{"compound": "N-terminated rock-salt TaN(111) / bcc W(110) junction", "system": "bottom-to-top order, 5:6 surface-cell match, maximum strain 1%, 19° twist between close-packed rows of successive crystals", "method": "r2SCAN + Landauer transport", "remark": "this method missed its lab check on sharp joins of pure metals; an idealized interface", "specific resistance [fΩ m²]": 2.14, "mean electron reflection probability (incident from the lower TaN) [%]": 80.4, "mean electron reflection probability (incident from the upper W) [%]": 60.4, "Landauer conductance per area [×10¹⁵ S/m²]": 0.3296}
{"compound": "the gas-phase reaction SbH2(SiMe3) → SbH + SiHMe3", "method": "ωB97M-V//PBE0-D3(BJ)", "remark": "not checked against measurements", "reaction enthalpy at 298 K [kJ/mol]": 118.4, "Gibbs energy of reaction at 298 K and 1 bar [kJ/mol]": 80, "Gibbs energy of reaction at 500 K and 1 bar [kJ/mol]": 54, "Gibbs energy of reaction at 700 K and 1 bar [kJ/mol]": 27}
{"compound": "second transition state in the aqueous cleavage of the Si-Si bond of Si(OH)3-SiH3 (a cluster model of silicon) by F⁻", "system": "3 further explicit waters, etchant at 1 mol/L, associative path; at this point: Si-Si breaks", "method": "ωB97M-V/SMD//B3LYP-D4", "Si-Si Wiberg bond order (bond to the leaving group)": 0.29, "intrinsic atomic orbital charge on the central Si [e]": 1.88, "intrinsic atomic orbital charge on the leaving Si [e]": -0.23}
{"compound": "AlF2I* → AlF2* + I* on Al/Ni-terminated NiAl(110)", "method": "harmonic transition-state theory on r2SCAN+rVV10//rev-vdW-DF2", "remark": "the same calculation in rev-vdW-DF2 missed its lab check on barriers", "log10 of the backward rate constant in s⁻¹ (300 °C, per site at unit coverages)": 9.7, "log10 of the reaction probability per collision from the gas (300 °C)": 0.0}
{"compound": "cleavage of the PO–Br bond in gas-phase POBr", "method": "PBE0-D3(BJ)//ωB97X-D3(BJ)", "remark": "not checked against measurements", "bond dissociation energy at 0 K [eV]": 3.16}
{"compound": "a-InGaZnO4 (low density, 5.24 g/cc)", "system": "H atom (neighbours Ga at 1.62 Å (which has 3 O), Zn at 1.77 Å (4 O); nearest O at 2.50 and 2.60 Å) at interstitial H (charge -1; as H on metal; nearest metals Ga at 1.6 Å, Zn at 1.8 Å, Ga at 3.0 Å, Zn at 3.2 Å and Ga at 3.3 Å)", "method": "HSE06 on r2SCAN geometries", "remark": "such values missed their lab check, which had only other elements; a learned potential made the glass; usually not the lowest form at this charge", "quadrupole coupling C_Q of ²H [MHz]": 0.071, "field-gradient asymmetry η": 0.39}
{"compound": "amorphous multicomponent oxide with In, Ga and Zn cations in a mole ratio of 1:4:1", "system": "O atom (neighbours Ga at 1.82 Å (which has 3 O), Ga at 1.99 Å (5 O), In at 2.18 Å (5 O); 5.64 Å from the defect) at an O vacancy holding one H (charge 0; as H on metal; the missing O was bonded to 1 In, 1 Ga and 2 Zn; nearest metals Zn at 1.7 Å, Zn at 1.9 Å, Ga at 2.2 Å, In at 2.4 Å and Ga at 3.5 Å)", "method": "r2SCAN meta-GGA", "remark": "not checked against measurements; a learned potential made the glass; this form is never the stable one in HSE06", "isotropic ¹⁷O hyperfine coupling [MHz]": -47.6, "principal ¹⁷O hyperfine value (smallest in size) [MHz]": -30.1, "principal ¹⁷O hyperfine value (middle in size) [MHz]": -30.5, "principal ¹⁷O hyperfine value (largest in size) [MHz]": -82.2}
{"compound": "sinoite (disilicon dinitride oxide)", "system": "point defect B_{Si}, charge 0, spin 1/2, about C1 symmetry, nucleus: N with 3 Si at 1.71 to 1.75 Å, 2.83 Å from the atom with the most spin", "method": "r2SCAN on HSE06 geometries", "quadrupole coupling eQVzz/h of ¹⁴N [MHz]": -2.00, "net spin on the atom (in its Voronoi cell) [electrons]": 0.038}
{"compound": "theta-TaN", "space_group": "P-6m2", "system": "r2SCAN structure", "method": "PBEsol + Boltzmann transport with a constant mean free path", "remark": "the same calculation in r2SCAN missed its lab check; its Fermi surface is small, so slight doping could change this greatly", "apparent carrier density from the size of the mean Hall coefficient at 295 K [×10²² cm⁻³]": 0.0573, "Hall mobility at 295 K per nm of mean free path [cm²/(V s)]": 6.00}
{"compound": "atomic F adsorbed on Si-terminated TaSi2(10-12)", "method": "rev-vdW-DF2", "remark": "this method missed its lab check", "adsorption energy (negative if bound) [eV]": -5.09, "formation energy (against HF(g) and H2(g)) [eV]": -1.20}
{"compound": "Hf0.5Zr0.5O2 + 6.25 at.% La (cation basis), orthorhombic Pbca, antipolar, with 1.56% of O sites empty to balance the dopant charge", "system": "polar-phase (111) in-plane lattice, ε∥ = -3%, this phase in its lowest-energy epitaxial orientation, single quasirandom Hf15Zr15La2O63 supercell", "method": "r2SCAN+rVV10", "remark": "not checked against measurements", "shortest edge of the pseudocubic cell [Å]": 4.986, "middle edge of the pseudocubic cell [Å]": 5.048, "longest edge of the pseudocubic cell [Å]": 5.215}
{"compound": "amorphous multicomponent oxide with In, Ga and Zn cations in a mole ratio of 2:2:1", "system": "In atom (bonded to 5 O and 1 H; to 5 O without the defect; 2.04 Å from the defect) at interstitial H (charge -1; as H on metal; nearest metals In at 1.9 Å, In at 2.0 Å, In at 2.2 Å, Zn at 2.9 Å and Ga at 3.2 Å)", "method": "LAK on r2SCAN geometries", "remark": "such values missed their lab check, which had only other elements; a learned potential made the glass; usually not the lowest form at this charge", "quadrupole coupling C_Q of ¹¹⁵In [MHz]": -338}
{"compound": "bare Pt(111)", "system": "reaction [C5H6O2]H* + MoO2Cl2 → [C5H6O2]MoOCl2(OH)* at a full inhibitor layer of acetylacetone (enol) (bound by Hacac → C5H7O2* + ½ H2; 2.4 per nm²), 1.67 nm² cell, gas at 10 Pa", "method": "transition-state theory on r2SCAN+rVV10", "remark": "not checked against measurements; with estimated vibrations", "log10 of the prefactor of the reaction from the adsorbed state in s⁻¹ (400 °C)": 13.2, "log10 of the rate constant of the reaction from the adsorbed state in s⁻¹ (400 °C)": 8.3}
{"compound": "the reaction Al(CH3)2I* → Al(CH3)2* + I* on Al-terminated Al3Ti(110)", "method": "harmonic transition-state theory on optB88-vdW//rev-vdW-DF2", "remark": "the same calculation in rev-vdW-DF2 missed its lab check on barriers; an adsorbate has partly split; no saddle, as the path falls straight to the products; further bonds break past the saddle", "log10 of the forward rate constant in s⁻¹ (200 °C)": 12.2, "log10 of the forward rate constant in s⁻¹ (300 °C)": 12.1, "log10 of the forward rate constant in s⁻¹ (400 °C)": 12.1}
{"compound": "Si(100)-(2×1) slab with one OH at the same end of every dimer in a row and one H at the opposite end", "system": "C atom (in CH3; bonded to 3 H, and to Si of the surface) of reacted AlMe3 (split into C2H7AlO (with OH from the slab, on O) and CH3 (on Si)), adsorbate coverage of 0.85 per nm²", "method": "PBEsol ΔSCF on r2SCAN+rVV10 geometries", "remark": "its lab check passed, but had no case like this; other products may be lower", "core-level C 1s binding energy (from the vacuum level of the adsorbate-free surface, calibrated to one measured line) [eV]": 288.37}
{"compound": "clean (110) facet of Mo", "system": "reaction Ru(tmm)(CO)3 → C7H5O3Ru* + H* (by C-H scission; Ru(tmm)(CO)3 = tricarbonyl(trimethylenemethane)ruthenium) at a full inhibitor layer of acetylacetone (enol) (bound by Hacac → C5H7O2* + ½ H2; 3.3 per nm²), 1.54 nm² supercell, gas pressure 10 Pa", "method": "transition-state theory on r2SCAN+rVV10", "remark": "not checked against measurements; assumes that the H is carried off; with estimated vibrations", "log10 of the net rate per site in s⁻¹, ignoring competing reactions (150 °C)": -31.0, "log10 of the net rate per site in s⁻¹, ignoring competing reactions (250 °C)": -25.7, "log10 of the net rate per site in s⁻¹, ignoring competing reactions (350 °C)": -22.0}